Calculated properties

At the r²SCAN level, beta-silicon nitride (P6$_3$/m, #176) (temp. 300 K) shows a cubic forces at classical thermal displacements percent of harmonic of 11, a four phonon percent of heat carrying phonons scattering of 2 and a tunnelling percent of conductivity of 0.00. According to r²SCAN, rhombohedral Mo$_3$Te$_4$ (R$\bar{3}$, #148) (temp. 600 K) has a cubic forces at classical thermal displacements percent of harmonic of 25, a four phonon percent of heat carrying phonons scattering of 5 and a tunnelling percent of conductivity of 5. According to r²SCAN, hexagonal yttrium nitride (YN) (P6$_3$/mmc, #194) (temp. 300 K) has a cubic forces at classical thermal displacements percent of harmonic of 13, a four phonon percent of heat carrying phonons scattering of 4 and a tunnelling percent of conductivity of 0.00. According to r2SCAN+rVV10, α-NaFeO2-type potassium bismuth sulfide (temp. 300 K) has a cubic forces at classical thermal displacements percent of harmonic of 22, a four phonon percent of heat carrying phonons scattering of 14 and a tunnelling percent of conductivity of 10. At the r²SCAN level, Ca2OTe (P4/nmm) (at 600 K) shows a cubic forces at classical thermal displacements percent of harmonic of 24, a four phonon percent of heat carrying phonons scattering of 21 and a tunnelling percent of conductivity of 11. At the r²SCAN level, monoclinic Ga$_7$InN$_8$ (Cm, #8) (temp. 600 K) shows a cubic forces at classical thermal displacements percent of harmonic of 19 and a four phonon percent of heat carrying phonons scattering of 12. According to r²SCAN, triclinic O$_8$P$_2$SrZr (P$\bar{1}$, #2) (temp. 600 K) has a cubic forces at classical thermal displacements percent of harmonic of 19, a four phonon percent of heat carrying phonons scattering of 23 and a tunnelling percent of conductivity of 46. According to r²SCAN, trigonal BaIrO$_6$Ru (P312, #149) (temp. 600 K) has a cubic forces at classical thermal displacements percent of harmonic of 23, a four phonon percent of heat carrying phonons scattering of 15 and a tunnelling percent of conductivity of 12. At the r2SCAN+rVV10 level, orthorhombic AuK$_2$P (Cmcm, #63) (temp. 300 K) shows a cubic forces at classical thermal displacements percent of harmonic of 26, a four phonon percent of heat carrying phonons scattering of 14 and a tunnelling percent of conductivity of 8. According to r²SCAN, LiNbO3-type PbZnO3 (R3c) (at 300 K) has a cubic forces at classical thermal displacements percent of harmonic of 17, a four phonon percent of heat carrying phonons scattering of 10 and a tunnelling percent of conductivity of 6. At the r²SCAN level, monoclinic In$_2$O$_7$Ti$_2$ (C2/m, #12) (temp. 600 K) shows a cubic forces at classical thermal displacements percent of harmonic of 21, a four phonon percent of heat carrying phonons scattering of 18 and a tunnelling percent of conductivity of 20. At the r²SCAN level, tetragonal La$_2$O$_5$Se$_2$Zr$_2$ (I4/mmm, #139) (temp. 600 K) shows a cubic forces at classical thermal displacements percent of harmonic of 22, a four phonon percent of heat carrying phonons scattering of 12 and a tunnelling percent of conductivity of 11. According to r2SCAN+rVV10, Mn3AlTe6 (Pm) (at 300 K) has a cubic forces at classical thermal displacements percent of harmonic of 24, a four phonon percent of heat carrying phonons scattering of 11 and a tunnelling percent of conductivity of 5. At the r²SCAN level, monoclinic O$_6$PtRuSr$_2$ (C2/m, #12) (temp. 600 K) shows a cubic forces at classical thermal displacements percent of harmonic of 24, a four phonon percent of heat carrying phonons scattering of 15 and a tunnelling percent of conductivity of 13. At the r2SCAN+rVV10 level, CrTeS4 (P2/m) (at 300 K) shows a cubic forces at classical thermal displacements percent of harmonic of 15, a four phonon percent of heat carrying phonons scattering of 5 and a tunnelling percent of conductivity of 1. According to r²SCAN, hexagonal CaLa$_4$O$_{13}$Si$_3$ (P6$_3$, #173) (temp. 300 K) has a cubic forces at classical thermal displacements percent of harmonic of 14, a four phonon percent of heat carrying phonons scattering of 18 and a tunnelling percent of conductivity of 29. At the r²SCAN level, tetragonal AsCeMnO (P4/nmm, #129) (temp. 300 K) shows a cubic forces at classical thermal displacements percent of harmonic of 17, a four phonon percent of heat carrying phonons scattering of 8 and a tunnelling percent of conductivity of 1. At the r²SCAN level, Sr2InOsO6 (P21/c) (at 600 K) shows a cubic forces at classical thermal displacements percent of harmonic of 22, a four phonon percent of heat carrying phonons scattering of 16 and a tunnelling percent of conductivity of 27. According to r2SCAN+rVV10, LaI3 (Cmcm) (at 600 K) has a cubic forces at classical thermal displacements percent of harmonic of 26, a four phonon percent of heat carrying phonons scattering of 13 and a tunnelling percent of conductivity of 15. At the r2SCAN+rVV10 level, monoclinic InSbSe (Cm, #8) (temp. 600 K) shows a cubic forces at classical thermal displacements percent of harmonic of 26, a four phonon percent of heat carrying phonons scattering of 25 and a tunnelling percent of conductivity of 3. At the r²SCAN level, orthorhombic magnesium orthosilicate (Mg$_2$SiO$_4$) (Cmc2$_1$, #36) (temp. 600 K) shows a cubic forces at classical thermal displacements percent of harmonic of 15, a four phonon percent of heat carrying phonons scattering of 14 and a tunnelling percent of conductivity of 25. According to r2SCAN+rVV10, trigonal S$_2$Sr$_3$Te (P$\bar{3}$m1, #164) (temp. 300 K) has a cubic forces at classical thermal displacements percent of harmonic of 19, a four phonon percent of heat carrying phonons scattering of 8 and a tunnelling percent of conductivity of 2. At the r²SCAN level, trigonal BaCa$_2$O$_3$ (P$\bar{3}$m1, #164) (temp. 300 K) shows a cubic forces at classical thermal displacements percent of harmonic of 15, a four phonon percent of heat carrying phonons scattering of 10 and a tunnelling percent of conductivity of 7. According to r2SCAN+rVV10, hexagonal molybdenum ditelluride (MoTe$_2$) (P$\bar{6}$m2, #187) (temp. 300 K) has a cubic forces at classical thermal displacements percent of harmonic of 14, a four phonon percent of heat carrying phonons scattering of 3 and a tunnelling percent of conductivity of 0.00.